We ran rev-vdW-DF2 on monoclinic W₂Mo₂SeTe₇ [Pm, monoclinic] and found that its volume per atom is 25 Å3/atom.